Computed values

Q: What does r²SCAN ΔSCF on r²SCAN+rVV10 geometries give for a surface Mo atom (bonded to H and 10 Mo, and to C and Hf of the adsorbate; 0.2 Å above the adsorbate-free surface's top heavy atom) beside reacted Hf(MeCp)2Me(OMe) (rearranged) on clean (110) surface of molybdenum (surface coverage 0.65 nm⁻²) (remark: its lab check passed, but had no case like this; other products may be lower)?
A: The Mo 3d5/2 core-level binding energy (CLBE, Fermi-level reference, aligned to one measured peak) is 227.74 eV, the ΔBE(Mo 3d5/2) vs. the substrate peak is -0.15 eV, the Mo 3d5/2 XPS shift due to initial-state effects, measured from the substrate's own peak is -0.13 eV and the Mo 3d5/2 final-state shift vs. the substrate line is -0.02 eV.